Computed values

| compound | space group | system | functional | remark | result |
|---|---|---|---|---|---|
| a-InGaZnO4 at a low density of 5.53 g/cm³ | - | In atom (with a share of the trapped electrons; neighbours O at 2.18, 2.20, 2.29, 2.33 and 2.41 Å; nearest metal In at 3.11 Å; 1.89 Å from the defect) at an O vacancy with one H 2.6 Å away (charge -1; as H on metal; the missing O was bonded to 2 In and 1 Zn; the metals nearest to the vacant site are In at 1.5 Å, In at 1.9 Å, Zn at 3.3 Å, Zn at 3.4 Å and Zn at 3.5 Å) | LAK on r2SCAN geometries | such values missed their lab check, which had only other elements; a learned potential made the glass; the structure isn't a minimum in HSE06; metals trap two of the electrons, and in HSE06 such forms are almost never as stable as charge +1 | quadrupole coupling C_Q of ¹¹⁵In 160 MHz; field-gradient asymmetry η 0.77 |
| Si(100)-p(2×2) + 3.4 S/nm², adsorbed on the bare buckled-dimer surface | - | removal of one surface atom as Si(g), 1.18 nm² surface cell | r2SCAN+rVV10 | not checked against measurements; a rebuilt layer, which a real surface needn't reach; an upper bound | removal energy (at the easiest site found, with any ligands taken from the surface) 6.00 eV |
| atomic Ni adsorbed on Ni-terminated δ-Ni2Si(100) (axes b < a < c) precovered with 15.3 Si per nm² | - | surface cell area 1.05 nm² | rev-vdW-DF2 | - | net Bader charge on the adsorbate -0.34 e; work function change on adsorption -0.01 eV; highest harmonic wavenumber of the adsorbate 217 cm-1 |
| copper | Fm-3m, #225 | interstitial H paired with Zn substituting for Cu, 108-site supercell, pair separation 3.99 Å, 1 common host neighbor, H coordinated by 6 Cu | r2SCAN | not checked against measurements | binding energy (positive if they attract) -0.001 eV |